r2SCAN meta-GGA predicts that Mo2SiB2 (#63) has a magnetic moment of 0.00 μB/atom.
r2SCAN meta-GGA predicts that TiCoH6 (#166) has a volume per atom of 5.9 Å3/atom.
r2SCAN+U gives LiCoO2 (Fd-3m) a compression modulus of 176 GPa. In the lab, LiCoO2 (R-3m) shows a bulk modulus of 149 GPa.
DFT (PBE) predicts that BaFe2O4·H2O (P1) has a volume per atom of 12.5 Å3/atom.